First-principles data

Within DD-r2SCAN, interstitial N in beta-Si3N4 in P63/m (net spin 1 μB at charge 0 and 0 μB at charge -1, in a metastable form at charge -1) (remark: such values missed their lab check) is found to have a lattice relaxation energy in charge state 0, starting from the relaxed structure of charge state -1 of 1.04 eV, a Huang–Rhys factor in charge state 0, starting from the geometry of charge state -1 of 12, a ħω_eff, charge state q = 0, along the 0/-1 configuration coordinate of 81 meV, a lattice relaxation energy in charge state -1, starting from the relaxed structure of charge state 0 of 1.02 eV, a Huang–Rhys factor in charge state -1, starting from the geometry of charge state 0 of 12 and a ħω_eff, charge state q = -1, along the 0/-1 configuration coordinate of 77 meV.

Within hybrid DFT (HSE06), a substitutional Br impurity at the O site (BrO) in m-HfO$_2$ (O site type: 3 × Hf at mean 2.08 Å, spin polarization 0 μB at q = +5 and 1 μB at q = +4) (remark: it has rearranged away from the named sites; one charge is never the lowest (negative U); an unsure charge correction; from an extrapolated curve; such values missed their lab check) is found to have a lattice relaxation energy in charge state +5, starting from the relaxed structure of charge state +4 of 1.90 eV and a Huang–Rhys factor in charge state +5, starting from the geometry of charge state +4 of 33.

Within DFT (r2SCAN), interstitial B ($\mathrm{B_{i}}$) in 4H-SiC in P6$_3$mc, #186 (total magnetic moment 0 μB for q = +3 and 1 μB for q = +2, metastable configuration at q = +2) (remark: such values missed their lab check) is found to have a lattice relaxation energy in charge state +3, starting from the relaxed structure of charge state +2 of 0.89 eV.

Within DFT (r2SCAN), interstitial C ($\mathrm{C_{i}}$) in beta-Ga$_2$O$_3$ in C2/m, #12 (net magnetization 0 μB (q = +2), 1 μB (q = +1)) (remark: one charge is never the lowest (negative U); such values missed their lab check) is found to have a lattice relaxation energy in charge state +2, starting from the relaxed structure of charge state +1 of 1.41 eV, a Huang–Rhys factor in charge state +2, starting from the geometry of charge state +1 of 32, a ħω_eff, charge state q = +2, along the +2/+1 configuration coordinate of 40 meV and a ħω_eff, charge state q = +1, along the +2/+1 configuration coordinate of 40 meV.

A substitutional W impurity at the Zr site (WZr) in monoclinic ZrO$_2$ in P2$_1$/c, #14 (net magnetization 2 μB (q = 0), 3 μB (q = -1)) was studied in DD-r2SCAN (remark: such values missed their lab check), where its lattice relaxation energy in charge state 0, starting from the relaxed structure of charge state -1 equals 1.37 eV, its Huang–Rhys factor in charge state 0, starting from the geometry of charge state -1 equals 36, its ħω_eff, charge state q = 0, along the 0/-1 configuration coordinate equals 33 meV and its ħω_eff, charge state q = -1, along the 0/-1 configuration coordinate equals 26 meV.

A missing Si atom (VSi) in α-quartz SiO$_2$ in P3$_2$21, #154 (total magnetic moment 0 μB for q = 0 and 1 μB for q = -1, metastable configuration at q = -1) was studied in DD-r2SCAN (remark: a lower electronic state was found; one charge is never the lowest (negative U); from an extrapolated curve; such values missed their lab check), where its lattice relaxation energy in charge state -1, starting from the relaxed structure of charge state 0 equals 5.09 eV.

A substitutional Na impurity at the Ga site (NaGa) in GaN (net magnetization 3 μB (q = +1), 2 μB (q = 0)) was studied in DD-r2SCAN (remark: the spin is unsure; such values missed their lab check), where its lattice relaxation energy in charge state +1, starting from the relaxed structure of charge state 0 equals 0.49 eV, its Huang–Rhys factor in charge state +1, starting from the geometry of charge state 0 equals 12, its ħω_eff, charge state q = +1, along the +1/0 configuration coordinate equals 33 meV, its lattice relaxation energy in charge state 0, starting from the relaxed structure of charge state +1 equals 0.54 eV, its Huang–Rhys factor in charge state 0, starting from the geometry of charge state +1 equals 13 and its ħω_eff, charge state q = 0, along the +1/0 configuration coordinate equals 36 meV.

Within DFT (r2SCAN), a vacancy of Ga in InGaZnO4 in P2/m (with its cations ordered, net spin 1 μB at charge 0 and 0 μB at charge -1) (remark: one charge is never the lowest (negative U); the same atoms are lower as another defect; the spin is unsure; such values missed their lab check) is found to have a lattice relaxation energy in charge state 0, starting from the relaxed structure of charge state -1 of 0.70 eV, a Huang–Rhys factor in charge state 0, starting from the geometry of charge state -1 of 27, a ħω_eff, charge state q = 0, along the 0/-1 configuration coordinate of 18 meV, a lattice relaxation energy in charge state -1, starting from the relaxed structure of charge state 0 of 1.34 eV, a Huang–Rhys factor in charge state -1, starting from the geometry of charge state 0 of 57 and a ħω_eff, charge state q = -1, along the 0/-1 configuration coordinate of 20 meV.

A substitutional Li impurity at the In site (LiIn) in bixbyite In$_2$O$_3$ in Ia-3, #206 (In site type: 6 × O at mean 2.19 Å, spin polarization 1 μB at q = -1 and 0 μB at q = -2) was studied in hybrid DFT (HSE06) (remark: one charge is never the lowest (negative U); such values missed their lab check), where its lattice relaxation energy in charge state -1, starting from the relaxed structure of charge state -2 equals 0.89 eV, its Huang–Rhys factor in charge state -1, starting from the geometry of charge state -2 equals 28, its ħω_eff, charge state q = -1, along the -1/-2 configuration coordinate equals 27 meV, its lattice relaxation energy in charge state -2, starting from the relaxed structure of charge state -1 equals 1.17 eV, its Huang–Rhys factor in charge state -2, starting from the geometry of charge state -1 equals 35 and its ħω_eff, charge state q = -2, along the -1/-2 configuration coordinate equals 30 meV.

Within hybrid DFT (HSE06), a substitutional Re impurity at the Si site (ReSi) in zincblende SiGe in F-43m, #216 (atomically ordered alloy, net magnetization 2 μB/cell (q = +1), 1 μB/cell (q = 0)) (remark: such values missed their lab check) is found to have a lattice relaxation energy in charge state +1, starting from the relaxed structure of charge state 0 of 0.05 eV, a Huang–Rhys factor in charge state +1, starting from the geometry of charge state 0 of 2.1, a ħω_eff, charge state q = +1, along the +1/0 configuration coordinate of 25 meV, a lattice relaxation energy in charge state 0, starting from the relaxed structure of charge state +1 of 0.05 eV, a Huang–Rhys factor in charge state 0, starting from the geometry of charge state +1 of 2.1 and a ħω_eff, charge state q = 0, along the +1/0 configuration coordinate of 26 meV.

Interstitial Cl ($\mathrm{Cl_{i}}$) in Si (net magnetization 0 μB (q = +1), 1 μB (q = 0)) was studied in HISS (remark: depends on the cell's size; such values missed their lab check), where its lattice relaxation energy in charge state +1, starting from the relaxed structure of charge state 0 equals 0.03 eV, its Huang–Rhys factor in charge state +1, starting from the geometry of charge state 0 equals 0.91, its ħω_eff, charge state q = +1, along the +1/0 configuration coordinate equals 30 meV, its lattice relaxation energy in charge state 0, starting from the relaxed structure of charge state +1 equals 0.02 eV, its Huang–Rhys factor in charge state 0, starting from the geometry of charge state +1 equals 0.78 and its ħω_eff, charge state q = 0, along the +1/0 configuration coordinate equals 24 meV.

Within DFT (r2SCAN), a substitutional Mn impurity at the La site (MnLa) in A-La$_2$O$_3$ (net magnetization 2 μB (q = +4), 1 μB (q = +3)) (remark: the spin is unsure; may be a broken-symmetry spin state; one charge would lose its carrier to a band; from an extrapolated curve; such values missed their lab check) is found to have a lattice relaxation energy in charge state +4, starting from the relaxed structure of charge state +3 of 0.50 eV and a Huang–Rhys factor in charge state +4, starting from the geometry of charge state +3 of 20.